First-principles data

Ru2RhPt (No. 156)
functional: PBEsol
remark: doubtful: the k-mesh, or the interpolation on it, may be too coarse
mean density of states in a window of roughly ±0.2 eV centred on E_F: 1.219 states/eV per atom

YScIn4N6 (No. 8)
functional: mBJ
electron band mass: 0.42 m0

W3MoTe8 (No. 6), sheared by +3.38% between the [001] and [100] axes
functional: PBE+D3(BJ)
mean nearest-neighbour (NN) spacing: 2.737 Å
shortest bond length from Te to its first coordination sphere: 2.704 Å
maximum distance from Te to its first-shell neighbors: 2.810 Å

LiMgSn (No. 194)
functional: PBE+rVV10L
remark: doubtful: it includes the strain energy of another functional's geometry
ΔE_f: -0.24 eV per atom

HfZr3O8 (Amm2), -2% biaxial strain in the (001) plane
functional: PBE
remark: doubtful
hole effective mass m_h* harmonically averaged over directions: 1.241 m0

W2MoSi6 (No. 21), (001)-plane biaxial strain: -2%
functional: PBEsol
remark: without LO-TO splitting
top zone-centre optical mode: 442 cm-1

Ru3Mo5 (No. 12)
functional: r²SCAN
mean density of states in a window of roughly ±0.2 eV centred on E_F: 0.941 states/eV per atom

V2NbMoO8 (Cmmm), -1% biaxial strain in the (100) plane
functional: PBE
computed E_g: 0.00 eV